r2SCAN on r2SCAN+rVV10 geometries gives a surface Pd atom (bonded to 9 Pd, and to Br of the adsorbate; level with the adsorbate-free surface's top heavy atom; one of 3 alike) beside reacted HBr (split into Br (on Pd) and H (on Pd)) on clean (111) surface of palladium (adsorbed at an areal density of 0.95/nm²) (remark: other products may be lower) a Bader charge of Pd (ground state) of 0.04 e and a Bader charge of Pd (with the core hole, counting its charge) of 0.22 e.